DFT results

methyl-functionalized amorphous SiO2 (model of SiOCH) with 2.8 Si-CH3/nm² and 1.4 OH/nm², reaction O-H* + Ta(NtBu)(NMe2)3 → O-Ta(NtBu)(NMe2)2* + HNMe2 (Ta(NtBu)(NMe2)3 = (tert-butylimido)tris(dimethylamido)tantalum), supercell area of 1.45 nm²
functional: r2SCAN+rVV10
remark: one patch of a glass that a learned potential made; the slab may have a lower form
final-state (FS) bond length of the new Ta–O bond: 1.94 Å